Formula; Case; Theory; Remark; Result
pristine Mo(110) compared to a-SiO2 with a surface OH density of 4.1 per nm²; "initial uptake of MoO2Cl2 after the inhibitor butanoic acid (100 Pa; a full layer wherever it stays), precursor partial pressure 10 Pa"; transition-state theory on r2SCAN+rVV10 (no better than guessing on published processes); "this method missed its lab check on sticking probabilities; first steps on ideal surfaces, not a film's selectivity; one patch of a glass that a learned potential made; the slab has a lower form; this approach missed its lab check on selectivity; uptake on SiO2 is rough"; log10 of the uptake rate on Mo(110) over that on SiO2 (250 °C) 12.1
a-InGaZnO (In:Ga:Zn = 1:4:1); Ga atom (bonded to 5 O at 1.87 to 2.04 Å) (the higher in coupling of 2 such), pristine structure from quench run 1; LAK on r2SCAN geometries; "such values missed their lab check; a learned potential made the glass"; quadrupole coupling C_Q of ⁷¹Ga 20.1 MHz
BCl3 adsorbed on Ge(100)-(2×1), with one H on each dimer atom; coverage 0.78 per nm², intact; rev-vdW-DF2//r2SCAN+rVV10; not checked against measurements; adsorption energy (negative if bound) -0.29 eV
dissociative attachment process e + AlOF2 → F + AlOF⁻ in the gas phase; -; B2GP-PLYP-D3(BJ)//ωB97X-D3(BJ); not checked against measurements; thermochemical threshold energy at 0 K 3.31 eV